Simulation summary

* bare tungsten(110), inhibitor layer of methanethiol (bound by MeSH → CH3S* + ½ H2), 1.48 nm² cell, 0.7 molecules per nm²: r²SCAN+rVV10 (remark: its electronic state is in doubt) fraction of the surface covered by the molecules' van der Waals spheres 0.09, diameter of the widest opening 10.8 Å, mean height of the molecules' top atoms above the surface 4.1 Å